First-principles data

melt-quenched amorphous InGaZnO4 (quench rate 3 K/ps), Ga atom (bonded to 4 O; 2.46 Å from the defect) at interstitial H (charge -1; as H on metal; nearest metals Zn at 1.5 Å, Ga at 2.5 Å, Ga at 2.7 Å, In at 2.9 Å and Ga at 3.0 Å) by DFT-r2SCAN (remark: not checked against measurements; a learned potential made the glass; usually not the lowest form at this charge; includes a lasting rearrangement of the glass; without the cell's charged background, about 0.2 eV higher per unit of positive charge; with the core hole its sign may differ) -> initial-state Ga 1s binding-energy shift (relative to its element's mean in the defect-free film) 0.05 eV, initial-state Ga 1s binding-energy shift (relative to the same atom without the defect) 0.28 eV